{"compound": "IrO2", "space_group": "P42/mnm", "system": "dissolved Li, rich limits set by the pure elements or spontaneous vacancies, ignoring other compounds", "method": "optB86b-vdW on r2SCAN geometries", "remark": "not checked against measurements", "equilibrium interstitial diffusion activation energy Q in the Ir-rich limit, measured from its lowest-energy site [eV]": 0.58, "equilibrium interstitial diffusion activation energy Q in the O-rich limit, measured from its lowest-energy site [eV]": 3.42}
{"compound": "O*-mediated conversion of methylcyclopentadienyl (MeCp*) to cyclo[C(CH2)CHCHCHCH]* with formation of OH*, on Ir(100)", "method": "r2SCAN+rVV10//rev-vdW-DF2", "remark": "the same calculation in rev-vdW-DF2 missed its lab check; the barrier may be too low, as DFT didn't follow the whole path", "E_act vs. separately adsorbed reactants [eV]": 0.71}